a-InGaZnO$_{4}$ at a low density of 5.53 g/cm³, Zn atom (neighbours O at 1.91, 1.91, 1.93 and 2.09 Å; nearest metal Zn at 2.87 Å; 2.53 Å from the defect) at interstitial H (charge 0; as H on metal; nearest metals Zn at 1.8 Å, In at 2.4 Å, Zn at 2.5 Å, In at 2.9 Å and Ga at 3.2 Å)
functional: DFT-r2SCAN
remark: a learned potential made the glass; the isotropic part lacks core polarization; this form is never the stable one in HSE06
isotropic part of the ⁶⁷Zn hyperfine interaction: -8.2 MHz
principal ⁶⁷Zn hyperfine coupling constant of smallest magnitude: -7.6 MHz
intermediate-magnitude principal value of the ⁶⁷Zn hyperfine tensor: -8.2 MHz
largest-magnitude ⁶⁷Zn A-tensor principal component: -8.6 MHz